According to PBEsol on HSE06 geometries, interstitial H (charge -1; 8.7 Å into the Si0.75Ge0.25 from the interface; nearest its centre are H at 0.0 Å, Si at 1.7 Å and Si at 2.4 Å) in a stack of SiO₂/Si₀.₇₅Ge₀.₂₅(001) strained to Si (remark: atoms' shifts narrowly missed their lab check; one small model of the interface; the alloy is an ordered stand-in) has an initial-state Si 2p binding energy shift due to the defect, for a single atom 1.7 Å from the defect centre of -0.48 eV, an initial-state Si 2p binding energy shift due to the defect, for a single atom 2.4 Å from the defect centre of -0.35 eV, an initial-state Si 2p binding energy shift due to the defect, for a single atom 2.5 Å from the defect centre of -0.29 eV, an initial-state Ge 2p binding energy shift due to the defect, for a single atom 2.5 Å from the defect centre of -0.32 eV, a defect-induced Si 2p XPS binding energy shift in the initial-state approximation, averaged over 2 atoms located 2.6 Å from the center of the defect of -0.42 eV and an initial-state Si 2p binding energy shift due to the defect, for a single atom 2.7 Å from the defect centre of -0.36 eV.